We ran DD-PBE0 on HSE06 geometries on Rh on Si's site in diamond cubic Si (Fd-3m) (charge 0, spin 1/2, about C3v symmetry, nucleus: Si with 4 Si at 2.34 to 2.35 Å, 2.34 Å from the atom with the most spin, mean of 3 alike) (remark: sensitive to the k-mesh; the isotropic part lacks core polarization) and found that its ²⁹Si isotropic hyperfine coupling constant is 2.58 MHz and its ²⁹Si anisotropic HFCC A_aniso (A∥ = A_iso + 2A_aniso) is 0.52 MHz.